DFT-r2SCAN gives SrRhCoP2 (I-4m2) a mass density of 5.934 g/cc, a mean nearest-neighbour distance of 2.467 Å, a lattice parameter a of 3.815 Å, a c-axis length of 11.97 Å and an average Sr-site bond length (16 nearest neighbors) of 3.381 Å.

DFT-PBEsol gives Ti2RuAl3 (P3m1) an electronic density of states near the Fermi level (within about 0.2 eV) of 0.951 states/eV per atom, a Drude plasma energy ħω_p averaged over directions of 3.673 eV, a free-carrier plasma energy in the ab plane of 4.218 eV, a Drude ħω_p (c-axis component) of 2.212 eV, a direction-averaged ρλ of 11.56 10⁻¹⁶ Ω m² and an in-plane ρλ product of 9.687 10⁻¹⁶ Ω m².

DFT-r2SCAN predicts that RbCsSe (P4/nmm) has an average electron effective mass of 0.33 mₑ.

DFT-PBEsol predicts that AlScIn2N4 (P2/m) has a calculated direct gap E_g,dir of 1.434 eV.